DFT results

Formula  Space group  System  Method  Remark  Result
monoclinic GaB3N2P2  Cm, no. 8  -  r2SCAN+D3(BJ)  doubtful: a label or description may not fit the structure that was computed  lattice constant a 12.00 Å; b-axis lattice constant 2.892 Å; lattice parameter c 10.12 Å
trigonal MnBa3Ge2O8  P-3m1, no. 164  neutral v(Ba) (23-fold site), 28-atom supercell, elemental reference states  r²SCAN  doubtful: the cell's symmetry or starting geometry may have kept it from a lower structure  formation enthalpy 7.5 eV
trigonal Cu2LaSrAs2  P-3m1, no. 164  Sc(Sr), 1-in-4 replacement  HSE  -  substitutional energy 1.1 eV
orthorhombic ZnKRbGe  Amm2, no. 38  Pb(K), 1-in-8 replacement  r²SCAN  doubtful: the moment doesn't fit the electron count, so bands are partly filled on this k-mesh  net spin magnetization integrated over the cell 0.500 Bohr magnetons; highest spin moment of any atom 0.174 Bohr magnetons